Compound; Symmetry; System; Theory; a_iso(⁷Li) [MHz]; b(⁷Li) in A∥ = a + 2b [MHz]; ⁷Li quadrupole coupling constant (QCC) [MHz]; Integrated spin magnetization in the atom's Voronoi volume [electrons]
diamond cubic silicon; Fd-3m, #227; pair made of a single vacancy and an interstitial Li atom (V_{Si}–Li_{i}), charge +1, spin 1, about Cs symmetry, nucleus: Li with 3 Si at 2.45 to 2.54 Å, part of the defect, 2.45 Å from the atom with the most spin; r²SCAN on HSE06 geometries; 10.8; -2.55; -0.12; 0.290
IGZO; P2/m, #10; Li incorporated on the Zn sublattice (LiZn), Ga and Zn ordered in rows, charge +1, spin 1, about C1 symmetry, nucleus: Li with 5 O at 1.90 to 2.30 Å, part of the defect, 1.97 Å from the atom with the most spin; DD-PBE0 on HSE06 geometries; -3.19; 1.46; -0.14; -0.010